Computed values

transition-state theory on ωB97M-V//r2SCAN+rVV10 predicts that the reaction MoCl5 → MoCl4* + Cl* on amorphous HfO2 with 6.7 F per nm² (1.19 nm² cell, gas at 10 Pa) (remark: r2SCAN+rVV10 missed its lab check on sticking probabilities; a lower path may exist; one patch of a glass that a learned potential made; the slab has a lower form) has a common logarithm of the rate coefficient for the reverse process (per second) at 250 °C of 6.3.